Simulation summary

- atomic N on O-precovered Ir(111) (9.7 O/nm²), surface cell area 1.03 nm²: RPBE//rev-vdW-DF2 (remark: the same calculation in rev-vdW-DF2 missed its lab check on clean surfaces; the layer rearranges into a higher form than its reference, and a lower one may exist; the search may have missed a lower arrangement of the layer) reaction energy of formation from gaseous NH3 and gaseous H2 2.43 eV, shift in adsorption energy vs. the clean surface (positive if weaker) 1.52 eV